Computed values

Mg2CdZnTeSO2 [Pm] by r²SCAN (remark: doubtful: the cell and its end members may not have kept one structure) → energy of mixing from Mg2CdZnS2O2 and Mg2CdZnTe2O2 in the Pm structure 57.18 meV/atom